* V3N [P6322], on the lattice of Fe3N: PBEsol (remark: without LO-TO splitting) highest phonon wavenumber at q = 0 (without LO–TO splitting) 846 cm⁻¹